Within LDA, LiCdAuSn in No. 216 (remark: doubtful) is found to have a mean Fermi velocity of 10.46 10⁵ m/s.
YGa3 in Pm-3m was studied in r²SCAN (remark: doubtful), where its mean Fermi velocity equals 8.005 10⁵ m/s.